DFT results

- RhIrO4 in Cmmm, +3.38% shear strain between [100] and [001]: RPBE+SOC DOS near E_F (about ±0.2 eV) 0.501 states/eV per atom
- MoReS2Se2 in No. 187, (0001)-plane biaxial strain: +1.6%, cell clamped out of plane: DFT-r2SCAN DOS near E_F (about ±0.2 eV) 0.464 states/eV per atom
- S4TaW in No. 187, (0001)-plane biaxial strain: +1%: rSCAN DOS near E_F (about ±0.2 eV) 0.381 states/eV per atom
- C2GeRe4SiY2 in No. 38: DFT-PBE DOS near E_F (about ±0.2 eV) 0.458 states/eV per atom
- GeNi3PtSi3 in No. 6, [010]–[100] shear strain: +1.5%: DFT (LDA) DOS near E_F (about ±0.2 eV) 0.296 states/eV per atom, strain energy 1.037 meV atom⁻¹, stress in shear 1.746 GPa
- HfNi2Si2 in No. 139: WC DOS near E_F (about ±0.2 eV) 0.533 states/eV per atom
- HfWO4 in Cmmm, -1.5% biaxial strain in the (001) plane, other dimensions held: DFT-PBE DOS near E_F (about ±0.2 eV) 0.738 states/eV per atom, strain energy 8.917 meV atom⁻¹, mean biaxial stress (tension positive) -8.075 GPa
- vanadium arsenide in No. 194: DFT-PBE DOS near E_F (about ±0.2 eV) 0.729 states/eV per atom, direction-averaged ω_p 2.658 eV, ω_p (basal plane) 2.583 eV, c-axis unscreened plasma energy 2.802 eV, (ρλ)_avg over directions 17.03 10⁻¹⁶ Ω m², ρ_0λ within the basal plane 16.92 10⁻¹⁶ Ω m²